DFT results

Formula	Space group	Functional	Result
C2H10ClFeN6O3S2	P-1	r²SCAN+rVV10	electric field gradient Vzz at Fe -6.75 ×10²¹ V/m²; Fe-site field-gradient asymmetry parameter 0.62; electric field gradient Vzz at Cl 1.27 ×10²¹ V/m²; Cl-site field-gradient asymmetry parameter 0.92; Cl quadrupolar coupling magnitude 2.51 MHz; highest Cl NQR frequency 1.42 MHz
Pt2MgYP2	P63/mmc	r2SCAN meta-GGA	position of the reflectivity dip 420 nm; reflectivity at the dip wavelength 28 %
ThRa2S6	P42/nmc	r²SCAN+rVV10	first-neighbor distance r(S–S) 2.09 Å; closest Th–S contact distance 2.81 Å; closest Ra–S contact distance 3.33 Å
Ag3TlBr2Cl6	C2/m	r²SCAN+rVV10	average Tl Bader charge 1.36 e; average Ag Bader charge 0.73 e; average Br Bader charge -0.31 e; average Cl Bader charge -0.49 e
InGdTeO6	P312	HSE06 hybrid DFT	computed E_gap 4.5 eV
Ti9ZnGa2	P4/mmm	r2SCAN meta-GGA	elastic shear modulus 63.7 GPa; Young modulus 161 GPa; Poisson coefficient 0.26; crystallographic density Dx 5.44 g/cc; bulk modulus 112 GPa; elastic anisotropy (universal index) 0.68
TiSc5P6	C2/m	r2SCAN meta-GGA	atomic volume 18 Å³ per atom
ZrS2Cl2	C2/m	r²SCAN+rVV10	CBM effective mass 2.90 m_0